With r2SCAN+D4, we obtain for La6C2As5H6 (R-3m) a net magnetic moment μ of 0.00 μ_B/atom.
With r2SCAN+rVV10, we obtain for the (001) surface of TaNbO5 (P-1) a surface energy per unit area of 1.22 J m-2.
With r²SCAN, we obtain for GaRhYbGe (Pnma) a D_calc of 9.73 g/cm3, a signed distance to the hull of all other phases (positive above) of 45 meV/atom, an atomisation energy per atom of 4.32 eV/atom and a DOS at the Fermi level of 0.92 per eV per atom.
With r2SCAN+U, we obtain for Bi5La3O12 (I-43m) an E_f of -2.34 eV/atom.
With r2SCAN+rVV10, we obtain for neutral v_Sn in SnTe (tin monotelluride) (Pnma) (tin-rich environment) an E_form of 1.13 eV.
Calculations on BaLaTiN3 (C2/c) with HSE06 yield a computed band gap Eg of 2.66 eV.
With r²SCAN, we obtain for Zn2SnSiAs4 (I-4) a computed band gap Eg of 0.98 eV.
With r²SCAN, we obtain for MgLa3LiO6 (R-3c) a net magnetic moment μ of 0.00 μ_B/atom.